1. clean c-TaN(100) with a distorted structure, Cl atom (bonded to B) of intact adsorbed BCl3, coverage 0.65 per nm²: r2SCAN+rVV10 (remark: the thin slab distorts; the surface is metastable, as it has a lower form; a bond of the surface opens) bond distance R(Cl–B) 1.81 Å, vertical position with respect to the top non-H surface atom prior to adsorption 2.8 Å